monoclinic hafnium(IV) oxide (space group P2$_{1}$/c, monoclinic), interstitial H atom adjacent to a missing O atom, charge state -1, at the O site coordinated by 4 Hf at 2.14–2.25 Å | DFT-r2SCAN | atoms-in-molecules (AIM) charge of one hafnium atom 1.8 Å from the defect's center 2.33 e | atoms-in-molecules (AIM) charge of one hafnium atom 2.0 Å from the defect's center 2.38 e | average Bader charge of 2 O atoms 2.4 Å from the defect center -1.35 e | atoms-in-molecules (AIM) charge of one hafnium atom 2.4 Å from the defect's center 2.53 e | average Bader charge of 2 O atoms 2.7 Å from the defect center -1.30 e | atoms-in-molecules (AIM) charge of one hafnium atom 2.9 Å from the defect's center 2.09 e